Ta3Pd (Cmmm), (100) slab, 8.6 Å film; mBEEF; electronic density of states near the Fermi level (within about 0.2 eV) 1.028 states/eV per atom
HfRhSi, film with its surfaces parallel to the (100) planes, about 13 Å thick, with Ti for the outermost Hf; HISS; electronic density of states near the Fermi level (within about 0.2 eV) 0.290 states/eV per atom
PdZn8 (I4/mmm), (100) surface, 8.1 Å film; DFT-PBEsol (remark: doubtful); electronic density of states near the Fermi level (within about 0.2 eV) 0.384 states/eV per atom
WCr (Imma), (001) slab, 12.8 Å film; DFT (LDA); electronic density of states near the Fermi level (within about 0.2 eV) 0.860 states/eV per atom
AgCuSn (F-43m); HSE12s; electronic density of states near the Fermi level (within about 0.2 eV) 0.307 states/eV per atom; avg. Fermi velocity vF 13.61 10⁵ m/s
Au3Bi5Sb (P31m); optPBE-vdW; electronic density of states near the Fermi level (within about 0.2 eV) 0.477 states/eV per atom
Tb2Ni2Sn (P4/mbm), (100) slab, 3.6 Å film; DFT-PBEsol; electronic density of states near the Fermi level (within about 0.2 eV) 3.406 states/eV per atom; spin polarization near the Fermi level -78.66 %; maximum local spin moment 5.722 μB
Rb2OsCl4Br2 (I4/mmm); mTASK; electronic density of states near the Fermi level (within about 0.2 eV) 0.494 states/eV per atom; spin polarization near the Fermi level -100 %; maximum local spin moment 1.709 μB
Ta2Pd (Fmmm), (001) slab, 12.8 Å film; DFT-PBEsol; electronic density of states near the Fermi level (within about 0.2 eV) 0.965 states/eV per atom
Cu2SnP2 (P-3m1), (10-11) slab, 11.8 Å film; SOGGA; electronic density of states near the Fermi level (within about 0.2 eV) 0.425 states/eV per atom
V3Mo3Sb2 (R32); r2SCAN+SOC; electronic density of states near the Fermi level (within about 0.2 eV) 0.637 states/eV per atom
MnAu3 (P63/mmc), (0001) slab, 11.7 Å film; optPBE-vdW (remark: not the ground state); electronic density of states near the Fermi level (within about 0.2 eV) 0.474 states/eV per atom; maximum local spin moment 4.081 μB
LaPd4In2 (I4/mmm); optB88-vdW; electronic density of states near the Fermi level (within about 0.2 eV) 0.454 states/eV per atom
TaPd2, (001) film, about 12 Å thick, with Ag for the outermost Pd; DFT (LDA); electronic density of states near the Fermi level (within about 0.2 eV) 1.085 states/eV per atom
PdAu2Sn2Sb2 (C2/m), (110) surface, 11.8 Å film; DFT-HSE06; electronic density of states near the Fermi level (within about 0.2 eV) 0.295 states/eV per atom
Hf2TiNi (P4/mmm), (110) slab, 11.0 Å film; DFT (LDA); electronic density of states near the Fermi level (within about 0.2 eV) 1.162 states/eV per atom
ScPdGa, film with its surfaces parallel to the (001) planes, about 8 Å thick, with Al for the outermost Ga; DFT-HSE06; electronic density of states near the Fermi level (within about 0.2 eV) 0.533 states/eV per atom
Sr2Ca4La (P3m1); r2SCAN+SOC; electronic density of states near the Fermi level (within about 0.2 eV) 1.373 states/eV per atom
BaCu4P2 (R-3m), (10-11) surface, 6.9 Å film; DFT-PBEsol (remark: doubtful: the cells may differ in a second way, such as a distortion that only some of them made, so their differences needn't come from the stated change); electronic density of states near the Fermi level (within about 0.2 eV) 0.225 states/eV per atom
Sc2RuSn (P4/mmm); DFT-HSE06 (remark: doubtful); electronic density of states near the Fermi level (within about 0.2 eV) 0.253 states/eV per atom
YScSn (P4/nmm), (101) surface, 7.7 Å film; DFT-PBEsol; electronic density of states near the Fermi level (within about 0.2 eV) 1.693 states/eV per atom
FeAl (Imma), (010) surface, 8.0 Å film; DFT-PBEsol; electronic density of states near the Fermi level (within about 0.2 eV) 0.831 states/eV per atom; spin polarization near the Fermi level -37.25 %; maximum local spin moment 2.149 μB
Ta2Nb2Ru (I4/mmm), (001) slab, 16.3 Å film; r2SCAN+SOC; electronic density of states near the Fermi level (within about 0.2 eV) 1.123 states/eV per atom
Ni3Ge, (100) film, about 9 Å thick, with Cu for the outermost Ni; HISS (remark: doubtful); electronic density of states near the Fermi level (within about 0.2 eV) 0.365 states/eV per atom
ThPt2B2C (I4/mmm), (100) slab, 3.8 Å film; DFT-r2SCAN; electronic density of states near the Fermi level (within about 0.2 eV) 0.438 states/eV per atom
PtPd5 (P-6m2), (11-20) surface, 5.4 Å film; DFT-r2SCAN; electronic density of states near the Fermi level (within about 0.2 eV) 1.994 states/eV per atom
SnGe4C (Cm), (010) slab, 5.7 Å film; DFT-r2SCAN; electronic density of states near the Fermi level (within about 0.2 eV) 0.464 states/eV per atom
Hf2CuSi4 (Cmcm), (001) slab, 5.5 Å film; BEEF-vdW (remark: doubtful); electronic density of states near the Fermi level (within about 0.2 eV) 0.584 states/eV per atom
ScZrRuGa (P4mm), (110) slab, 9.2 Å film; rev-vdW-DF2; electronic density of states near the Fermi level (within about 0.2 eV) 0.688 states/eV per atom
Ti2TaFe (P4/mmm), (110) slab, 12.6 Å film; DFT-r2SCAN; electronic density of states near the Fermi level (within about 0.2 eV) 0.737 states/eV per atom
CrRu2 (Pnma), (010) slab, 4.0 Å film; DFT-r2SCAN (remark: doubtful); electronic density of states near the Fermi level (within about 0.2 eV) 1.157 states/eV per atom; spin polarization near the Fermi level -0.94 %; maximum local spin moment 3.306 μB
VSnS2Se2 (Pm), free-standing 2D crystal, 1 layer; DFT (LDA); electronic density of states near the Fermi level (within about 0.2 eV) 0.515 states/eV per atom; spin polarization near the Fermi level 52.25 %; maximum local spin moment 0.806 μB